hausmannite (Mn3O4): theory against experiment

Lattice constant a: calculated: PBEsol 5.662 Å; B3LYP 5.789 Å; HSE06 5.745 Å; PBE 5.754 Å; r2SCAN+D4 5.735 Å; r2SCAN0 5.738 Å; vdW-DF3-opt2 5.727 Å; optB88-vdW 5.752 Å; PBE0 5.744 Å; r2SCANh 5.743 Å; r2SCAN 5.748 Å; revTPSS 5.744 Å; AM05 5.692 Å; r2SCAN+rVV10 5.732 Å | experiment: 5.75 Å (tetragonal)
Lattice thermal conductivity at 300 K: calculated: Slack's formula on r2SCAN+U's elastic constants 3.09 W/(m K); r2SCAN+U 13 W/(m K) | experiment: 7.23 W/(m K) (thermal conductivity, ceramic, 310.9 K, bulk density 4.21 g/cm3)